First-principles data

Nb2ReB2 [P4/mbm] / DFT (PBEsol) / bulk modulus 306 GPa
MgSb₂(BF₄)₂F₆ [R3] / r2SCAN+rVV10 / bulk modulus 29 GPa
LiCuO₂ [I4/m] / r2SCAN+U / bulk modulus 48 GPa
GdAuO₃ [Pbcm] / r2SCAN meta-GGA / bulk modulus 126 GPa